Computed values

Formula & Case & Theory & Remark & Result \\
\hline
H segregated to the Σ3 (111)[1-10] symmetric tilt GB in body-centred cubic Mo & interstitial dopant, areal concentration 5.82×10¹⁸ m⁻² & DFT (r2SCAN) & - & shortest H-Mo distance 2.01 Å; Bader charge of the H solute -0.45 e; expansion normal to the boundary, relative to the clean one 0.10 Å \\
H at the asymmetric 60° grain boundary (-9 3 4)/(-5 -1 20) in C11b MoSi2 & lowest-energy configuration from the search, coverage 3.32 nm⁻² & DFT (r2SCAN) & the solute changed the boundary's structure & shortest H-Mo distance 1.77 Å; mean Bader charge of the H solute atoms -0.41 e; mean Voronoi volume of the H solute atoms 11.0 Å³ \\